{"compound": "Hf₃Tc₂Zn", "space_group": "P3̄m1", "method": "r²SCAN with the coupling to phonons", "Sommerfeld constant γ from r2SCAN [mJ/(mol K²)]": 8.00}
{"compound": "SrTaH3", "space_group": "Pm-3m", "method": "DFT (PBE)", "mean atomic volume [A^3/atom]": 12.2}
{"compound": "ordered MgIn₀.₅Ga₁.₅", "space_group": "Cmmm", "method": "r2SCAN meta-GGA", "net magnetic moment μ [μ_B/atom]": 0.00}
{"compound": "InGeTe₃", "space_group": "P3̄1m", "method": "HSE06 hybrid DFT", "calculated band gap [eV]": 1.05}
{"compound": "K₂LiRhH₆", "space_group": "P3̄m1", "method": "G₀W₀@r²SCAN (with r²SCAN's spin-orbit coupling added)", "calculated G0W0+SOC direct band gap [eV]": 5.42, "calculated G0W0+SOC direct–fundamental gap difference [eV]": 0.05}
{"compound": "KZnSiP₂", "space_group": "C2/m", "method": "r2SCAN meta-GGA", "crystal density [g/cm3]": 2.97, "energy relative to competing phases [meV atom⁻¹]": 28, "E_coh [eV/atom]": 3.22}
{"compound": "HgTl₂Sb", "space_group": "P4/nmm", "method": "r2SCAN meta-GGA", "crystal density [g/cm3]": 10.38, "energy relative to competing phases [meV atom⁻¹]": 57, "DOS at EF [per eV per atom]": 0.33}
{"compound": "NdZn", "space_group": "Pm-3m", "method": "DFT (PBEsol)", "PBEsol temperature derivative of pressure at constant volume and 300 K [MPa/K]": 2.31, "absolute value of the thermal pressure coefficient at 300 K (PBEsol) [MPa/K]": 2.31}
{"compound": "LuSbO₄", "space_group": "C2/c", "method": "r2SCAN meta-GGA", "mean atomic volume [A^3/atom]": 12.0}
{"compound": "MoO₃·2H₂O", "space_group": "P1", "method": "HSE06, on the structure from r²SCAN+rVV10", "ε∞ (HSE06)": 3.17}
{"compound": "BaSrNH", "space_group": "P3m1", "method": "r²SCAN+rVV10", "pressure dependence of the mean index of refraction d⟨n⟩/dP [10⁻³ per GPa]": 25.62, "largest stress-optical coefficient [per TPa]": 49.25, "max. AOFM for longitudinal acoustic waves [10⁻¹⁵ s³/kg]": 45.62, "Brillouin figure (n⁷p²/ρv)_max [10⁻⁹ m² s/kg]": 1514}
{"compound": "calcium perrhenate (CaRe₂O₈)", "space_group": "P3̄m1", "method": "r2SCAN meta-GGA", "mean atomic volume [A^3/atom]": 18.7}
{"compound": "Li5Pt6P6", "space_group": "Im-3m", "method": "a learned potential, quasi-harmonic to first order, on a structure that the potential relaxed and DFT didn't", "coefficient of linear thermal expansion parallel to c at 300 K (machine learning force field) [ppm/K]": 11.0}
{"compound": "BaPb(CO₃)₂", "space_group": "Pmm2", "method": "r2SCAN meta-GGA", "r2SCAN electronic dielectric constant": 3.52}
{"compound": "LuPt", "space_group": "Cmcm", "method": "DFT (PBEsol)", "crystal density [g/cm3]": 15.15, "DOS at EF [per eV per atom]": 0.63}
{"compound": "LuIrAl", "space_group": "Pnma", "method": "r²SCAN, from the optical spectrum", "intraband plasma energy ħω_p [eV]": 3.73}
{"compound": "ordered InSe₀.₅S₀.₅", "space_group": "P4/mmm", "method": "r2SCAN meta-GGA", "heat of formation [eV/atom]": -0.53}
{"compound": "InSbTe₂", "space_group": "I4₁/amd", "method": "r2SCAN meta-GGA", "crystal density [g/cm3]": 6.50, "energy relative to competing phases [meV atom⁻¹]": 118, "E_coh [eV/atom]": 2.56, "DOS at EF [per eV per atom]": 0.28}
{"compound": "LiSi₂P₃", "space_group": "Imm2", "method": "HSE06+D3", "mean atomic volume [A^3/atom]": 18.1}
{"compound": "ordered Sr₀.₅Ca₀.₅I₀.₅Cl₁.₅", "space_group": "P2₁", "method": "r²SCAN+rVV10", "largest squared coupling factor of the longitudinal thickness mode [%]": 26.6, "maximum longitudinal piezoelectric strain coefficient [pC/N]": 36.8, "maximum longitudinal piezoelectric stress coefficient [C/m²]": 1.20, "max. clamped-film piezoelectric constant e31,f [C/m²]": 0.48, "maximum longitudinal piezoelectric voltage coefficient [mV m/N]": 228.6, "maximum piezoelectric energy-harvesting FOM (e31,f)²/(ε_0ε_r) [GPa]": 2.4}
{"compound": "Zr₅Pb₃S", "space_group": "P6₃/mcm", "method": "isotropic Eliashberg theory in r²SCAN", "Tc (isotropic Migdal–Eliashberg) [K]": 0.0}
{"compound": "Li₄PdHg₂Cd", "space_group": "I4/mmm", "method": "DFT (PBEsol)", "magnitude ratio of negative to positive mode contributions to the CTE at 300 K (PBEsol) [%]": 0.0}
{"compound": "ErInTe₂", "space_group": "R3̄m", "system": "compare: elements", "method": "DFT (PBE)", "remark": "4f levels left out", "PBE-optimized volume [A^3/atom]": 33.90, "PBE formation energy [eV/atom]": -0.960}
{"compound": "strontium fluorosilicate (SrSiF₆)", "space_group": "R3̄m", "method": "r2SCAN meta-GGA", "K0 [GPa]": 71, "modulus of rigidity [GPa]": 32, "Young's modulus [GPa]": 83}
{"compound": "germanium monotelluride (GeTe)", "space_group": "Cmc2₁", "method": "r²SCAN+rVV10", "crystal density [g/cm3]": 6.21, "energy relative to competing phases [meV atom⁻¹]": 33, "E_coh [eV/atom]": 3.32, "expt.": "GeTe (R3m): density 6.14 g/cm³, cohesive energy 589 kJ/mol (heats of formation)"}
{"compound": "PbAl₂Te₄", "space_group": "I422", "method": "r²SCAN+rVV10", "crystal density [g/cm3]": 5.72, "energy relative to competing phases [meV atom⁻¹]": 33, "E_coh [eV/atom]": 3.44}
{"compound": "GaAlS₃", "space_group": "Cc", "method": "r²SCAN+rVV10", "calculated band gap [eV]": 2.83}
{"compound": "BaTa₂O₃(AsO₄)₂", "space_group": "R32", "method": "r2SCAN meta-GGA", "remark": "without LO-TO splitting", "highest optical phonon frequency at Γ [cm^-1]": 1009}
{"compound": "KAcSn₂O₆", "space_group": "R32", "method": "HSE06 hybrid DFT", "calculated direct band gap [eV]": 3.23}
{"compound": "SrBi₂Te₄", "space_group": "R3̄m", "method": "r²SCAN+rVV10", "static εr": 36.0}
{"compound": "NaVMoO6", "space_group": "P-1", "method": "r2SCAN meta-GGA", "static εr": 11.5}
{"compound": "Mg2MoTe2Cl4", "space_group": "P3m1", "method": "HSE06 hybrid DFT", "calculated band gap [eV]": 1.38}